| Compound | Case | Theory | Remark | Formation energy, charge state +2 [eV] |
|---|---|---|---|---|
| O interstitial near the amorphous HfO2/amorphous Al2O3 interface | 1.7 Å deep in a-Al2O3 from interface 1, 2 Al + 1 Hf bonded in charge state +2, 3 Al bonded in charge state -2, E_F = VBM of amorphous HfO2, O2-molecule chemical potential | HSE06 hybrid DFT | one site in one model; the defect moves or rebonds away from this site; not checked against measurements | -1.18 |